Computed values

According to r2SCAN+rVV10, AlMe3 adsorbed on fluorinated monoclinic HfO2(-111), with 18.3 F per nm² (non-dissociative adsorption, θ = 0.76 nm⁻²) (remark: not checked against measurements; partly dissociated, with a bond stretched by over 18%; the surface is metastable, as it has a lower form; at best metastable, as a reacted form is lower in r2SCAN+rVV10; a bond of the surface opens) has an adsorption energy with respect to half a free trimethylaluminium dimer of -0.38 eV.
According to LAK + defect scattering theory, W_Ru in ruthenium metal (Ru) in #194 has an average residual resistivity per at.% over crystal directions, dilute limit of 1.82 μΩ cm per at.%.
At the r2SCAN-D4//ωB97X-D3(BJ) level, the gas-phase protolysis Si(CH3)3(N(CH3)2) + HCl → SiCl(CH3)2(N(CH3)2) + CH4 shows an enthalpy of reaction at 298 K of -126.2 kJ/mol.
At the HSE06 on r2SCAN geometries level, a Ga atom (bonded to 4 O; 3.71 Å from the defect) at an O vacancy holding one H (charge -1; as H on metal; the missing O was bonded to 2 In and 1 Zn; nearest metals In at 1.8 Å, In at 1.8 Å, Zn at 2.0 Å, Ga at 3.0 Å and Ga at 3.4 Å) in amorphous InGaZnO4 (cooled at 3 K/ps) (remark: such values missed their lab check; a learned potential made the glass; metals trap two of the electrons, and in HSE06 such forms are almost never as stable as charge +1) shows a nuclear quadrupole coupling constant C_Q of ⁷¹Ga of 17.0 MHz.